Calculated properties

D1a WNi4 by r²SCAN → bulk modulus K 263 GPa
MgHf3N4 in Pm-3m by G0W0@r2SCAN → inelastic lifetime τ of 2 eV electrons in the G0W0 approximation 9.2 fs, mean free path for inelastic scattering of 2 eV electrons at the G0W0 level 7.1 nm, mean free path for inelastic scattering of 5 eV electrons at the G0W0 level 1.5 nm, G0W0 hole lifetime at 2 eV 6.0 fs, inelastic mean free path (IMFP) of 2 eV holes from G₀W₀ 4.9 nm
Cu2HgSiSe3S in Cm by r²SCAN → mass density 5.99 g cm⁻³, signed distance to the hull of all other phases (positive above) 11 meV atom⁻¹, cohesion energy 3.32 eV/atom
UFeSi in Pnma by r²SCAN → ΔH_f -0.36 eV/atom
K2MgGeTe4 in I-42m by an independent-particle absorption spectrum (r2SCAN+rVV10, shifted to G0W0's gap) → calculated optical absorption edge minus bandgap 0.79 eV, birefringence at a wavelength of 589 nm 0.254, optical constant n at 589 nm 2.67
V4AlC3 MAX phase by r2SCAN with the coupling to phonons → linear specific heat coefficient γ_el (r2SCAN, incl. any SOC correction) 8.90 mJ/(mol K²)
La4CoBi2 in I4/mmm by anisotropic Eliashberg theory in r2SCAN → r2SCAN superconducting critical temperature from the anisotropic Eliashberg equations 2.3 K
Ti6C5 in C2/m by r²SCAN → calculated E_g 0.00 eV
(110) Na2PdP surface in Cmcm by r2SCAN+rVV10 → surface energy 0.55 J/m2
Gd3FeO6 in Cmc21 by HSE06, on the structure from r2SCAN+rVV10 → ε_∞ 4.08
ScFeC2 in P4/nmm by r²SCAN → volume per atom 10.4 Å³ per atom
Hf2Zr2N3 in C2/m, (201) surface by r²SCAN → surface energy 1.92 J/m2
MgSiAsP in I212121 by derived from AMSET without the carriers' screening of phonons (r2SCAN's bands fitted to HSE06's, with spin-orbit coupling), and from the phonons' Boltzmann equation (r2SCAN) → maximum n-type thermoelectric figure of merit at 600 K (κ_L scaled from 300 K) 0.095
Mn4C in Pm-3m by r²SCAN → modulus of elasticity in shear 94 GPa, E-modulus 215 GPa
MnP-type ruthenium monophosphide by r²SCAN → bulk modulus K 207 GPa
AlThSbO6 in P312 by strained cells' levels (r2SCAN, without spin-orbit coupling) → CBM deformation potential E_def 5.5 eV